PET-MAD-S 1.6 (machine-learned potential) predicts that the rhombohedral AsB$_2$Sb (11-20) surface (R3m) (film thickness 3.5 Å) has a surface energy of 1.02 J m-2. r2SCAN meta-GGA gives the t-O$_2$Zr (100) surface (film thickness 3.6 Å) (remark: doubtful: it includes the strain energy of another functional's geometry) a surface energy of 1.03 J m-2. Measurements on O2Zr (tetragonal, P42/nmc) find a mean surface energy of 0.9 J/m² (powder, nanostructure, surface enthalpy, nanocrystalline, area from XRD crystallite size, oxide melt solution calorimetry). DFT (PBE) predicts that the rocksalt PbSe (001) surface (Fm-3m) (film thickness 15.3 Å) (remark: doubtful: it includes the strain energy of another functional's geometry) has a surface energy of 0.18 J m-2. DFT (PBEsol) gives the monoclinic Cu$_5$Pt (100) surface (C2/m) (film thickness 15.7 Å) a surface energy of 1.86 J m-2. MACE-MPA-0 (machine-learned potential) predicts that the (110) surface of rock-salt ZrN (Fm-3m) (11.3 Å film) has a surface energy of 2.41 J m-2. r2SCAN meta-GGA gives the rhombohedral GaInN$_2$ (11-20) surface (R-3m) (film thickness 7.8 Å) a surface energy of 1.78 J m-2. revTPSS gives the (001) surface of Ag4WO4 (I4/mmm) (9.7 Å film) (remark: doubtful: it includes the strain energy of another functional's geometry) a surface energy of 0.28 J m-2. PET-OMat-S+D3(BJ) (machine-learned potential) gives the (11-20) surface of LiGdSe2 (R-3m) (4.1 Å film) a surface energy of 0.83 J m-2. DFT (PBE) predicts that the (001) surface of WGeSi (Cmcm) (4.6 Å film) has a surface energy of 1.79 J m-2. DFT (PBEsol) predicts that the monoclinic CoFeLi$_2$O$_4$ (010) surface (C2/m) (film thickness 4.2 Å) has a surface energy of 1.63 J m-2. DFT-LDA gives the rhombohedral Al$_2$Ga$_2$InSb$_5$ (11-20) surface (R3m) (film thickness 4.4 Å) (remark: doubtful: it includes the strain energy of another functional's geometry) a surface energy of 0.53 J m-2. DFT (PBE) gives the (010) surface of Ti3CoPd2Ge3 (Amm2) (17.2 Å film) a surface energy of 1.88 J m-2. DFT-LDA predicts that the (001) surface of WMoC (P21/c) (12.1 Å film) (remark: doubtful: it includes the strain energy of another functional's geometry) has a surface energy of 3.74 J m-2. revPBE gives the monoclinic CoGeIrSi (100) surface (P2$_1$) (film thickness 4.6 Å) (remark: doubtful: it includes the strain energy of another functional's geometry) a surface energy of 1.28 J m-2. PET-OMAD-S (machine-learned potential) predicts that the Pt2Mo-type Ni$_2$V (001) surface (Immm) (film thickness 3.8 Å) has a surface energy of 2.91 J m-2. DFT (PBEsol) gives the tetragonal Mo$_2$TaW$_2$ (110) surface (I4/mmm) (film thickness 9.0 Å) (remark: doubtful: it includes the strain energy of another functional's geometry) a surface energy of 3.44 J m-2. SevenNet-l3i5 (machine-learned potential) predicts that the (110) surface of AgO4I (I-42m) (7.4 Å film) has a surface energy of 0.03 J m-2. SevenNet-0 (machine-learned potential) gives the orthorhombic NiSi$_2$Zr (100) surface (Pmn2$_1$) (film thickness 7.7 Å) a surface energy of 1.16 J m-2. DFT (PBE) gives the (100) surface of NbNiAl2 (I-4m2) (5.7 Å film) (remark: doubtful: it includes the strain energy of another functional's geometry) a surface energy of 1.89 J m-2. r2SCAN meta-GGA predicts that the orthorhombic CGeSi$_4$ (010) surface (Imm2) (film thickness 7.3 Å) (remark: doubtful: it includes the strain energy of another functional's geometry) has a surface energy of 1.45 J m-2. PET-OMAD-S (machine-learned potential) gives the (010) surface of AuAl (P21/m) (3.5 Å film) a surface energy of 1.12 J m-2. DFT (PBEsol) gives the orthorhombic PtSn$_4$ (001) surface (Ccce) (film thickness 9.6 Å) a surface energy of 0.80 J m-2. DFT (PBEsol) predicts that the (001) surface of gamma-TiCu (P4/nmm) (11.9 Å film) (remark: doubtful: it includes the strain energy of another functional's geometry) has a surface energy of 2.73 J m-2. PET-OMat-S (machine-learned potential) predicts that the tetragonal As$_2$Ga$_2$InP (100) surface (I-4m2) (film thickness 8.1 Å) has a surface energy of 0.52 J m-2. SevenNet-l3i5 (machine-learned potential) predicts that the wurtzite BN (11-20) surface (film thickness 7.6 Å) has a surface energy of 2.00 J m-2. DFT (PBE) predicts that the cubic LiPZn (110) surface (F-43m) (film thickness 14.2 Å) has a surface energy of 0.59 J m-2. MACE-MPA-0 (machine-learned potential) gives the α-quartz O$_2$Si (0001) surface (P3$_2$21) (film thickness 5.5 Å) a surface energy of 2.20 J m-2. As measured, O2Si (quartz, P3121) has a mean surface energy of 0.78 J/m² (powder). PET-OMAD-S (machine-learned potential) predicts that the hexagonal Pb$_2$W (0001) surface (P6$_2$22) (film thickness 10.2 Å) has a surface energy of 0.53 J m-2. DFT-LDA predicts that the rhombohedral GeHgSb$_2$ (11-20) surface (R3m) (film thickness 4.5 Å) has a surface energy of 0.36 J m-2. DFT (PBEsol) gives the orthorhombic GeO$_4$Si (010) surface (Cmmm) (film thickness 12.3 Å) a surface energy of 1.10 J m-2. r2SCAN meta-GGA gives the (100) surface of NiZnAl4 (I422) (6.0 Å film) (remark: doubtful: it includes the strain energy of another functional's geometry) a surface energy of 1.14 J m-2. DFT (PBE) gives the (10-10) surface of InGaS3 (R32) (5.6 Å film) a surface energy of 0.03 J m-2.